Calculated properties

| Crystal | Space group | System | Functional | Remark | Bulk resistivity at room temperature [micro-ohm cm] |
|---|---|---|---|---|---|
| Cu5AgSi | P4/mmm, #123 | cell parameters taken from Pd5AgSi | GGA-PBEsol | - | 13 |
| TaVGe | Fmmm, #69 | cell parameters taken from TaNbGe | r²SCAN | - | 81 |
| Hf2AgIn | P4/mmm, #123 | - | r²SCAN | - | 26 |
| Nb2MoCu | P4/mmm, #123 | - | GGA-PBEsol | - | 23 |
| trigonal BaSi2 | P-3m1 | +3.6% shear strain between [0001] and [1-100] | GGA-PBEsol | - | 27 |
| Ti2CuAl9 | P-3m1, #164 | - | r²SCAN | - | 17 |
| TiCoSi | P-62m, #189 | - | r²SCAN | doubtful | 96 |
| niobium indium carbide (Nb2InC) | R3m, #160 | - | GGA-PBEsol | - | 18 |